{"compound": "gaseous Mo(NtBu)F", "system": "name: (tert-butylimido)fluoromolybdenum", "method": "ωB97X-D3(BJ)", "d(Mo–N) [Å]": 1.721, "d(Mo–F) [Å]": 1.923, "angle F-Mo-N [degrees]": 156}
{"compound": "gaseous Mo(NH3)", "system": "name: amminemolybdenum", "method": "ωB97X-D3(BJ)", "remark": "a ground state's spin is unsure", "d(Mo–N) [Å]": 2.530}
{"compound": "gaseous Mo(NH2)4", "system": "name: tetraamidomolybdenum", "method": "ωB97X-D3(BJ)", "distance from central Mo to ligand N [Å]": 1.929, "minimum N-Mo-N angle [degrees]": 108, "widest angle at molybdenum between two Mo–N bonds [degrees]": 112}
{"compound": "product complex of the gas-phase reaction Mo(N(CH3)2)4 + SiH3OH → Mo(N(CH3)2)3(OSiH3) + HN(CH3)2", "system": "singlet; second reactant: a molecular model of a lone silanol, in its smallest model; surface modeled: silica", "method": "ωB97X-D3(BJ)", "molybdenum–nitrogen distance for the bond that the reaction cleaves [Å]": 2.46, "Mayer bond order of the Mo–N bond broken in the reaction": 0.25, "hydrogen–oxygen distance for the bond that the reaction cleaves [Å]": 2.66, "Mayer bond order of the H–O bond broken in the reaction": 0.00, "Mo-O internuclear distance for the bond formed in going from reactants to products [Å]": 1.94, "Mayer bond order of the new Mo–O bond made by the reaction": 0.69}